First-principles data

We ran DFT-PBEsol on the Pt solute atom at the (111) surface of Cu (copper) [Fm-3m] (hcp-site adsorption of Pt on the 12.4 Å wide terraces of unreconstructed (557), A steps ({100} microfacets), 1 adatom per 7.6 Å of step) and found that its height above the unrelaxed terrace is 1.82 Å and its shortest Pt-Cu distance is 2.40 Å.